## Sr2CuPAs (Cmc21)
DFT (r2SCAN) results
density of states within about 0.4 eV of the Fermi level: 0.488 states/eV per atom

## BiSb2Te4 (R-3m), freestanding sheet, thickness 1 layer
BEEF-vdW results
formation energy: -0.1 eV per atom

## La2CoCuO6 (R-3), neutral O interstitial, 40-atom cell
hybrid DFT (HSE06) results
remark: doubtful: the cells may be in different spin or electronic states, so their differences needn't come from the stated change
density of states within about 0.4 eV of the Fermi level: 0.027 states/eV per atom
spin polarisation near the Fermi level: -88.39 %
largest spin moment on one atom: 1.133 μB

## Au3Ag (P63/mmc), (0001) slab, 9.6 Å thick
r²SCAN+rVV10 results
calculated band gap: 0.0 eV

## double perovskite Sr2CeIrO6, (0 1 0) slab, 5.8 Å thick
DFT (r2SCAN) results
surface energy: 1.2 J/m²

## Ti3NbC2N2 (R3m)
PET-MAD-S 1.6 (machine-learned potential) results
remark: without LO-TO splitting
highest zone-center phonon frequency: 636 cm⁻¹

## MgSc5Cu6 (Immm)
r²SCAN+rVV10 results
remark: doubtful: it includes the strain energy of another functional's geometry
formation energy: -0.2 eV per atom

## LiRuO3 (Pnma), (1 0 0) slab, 10.3 Å thick
DFT-PBEsol results
calculated band gap: 0.0 eV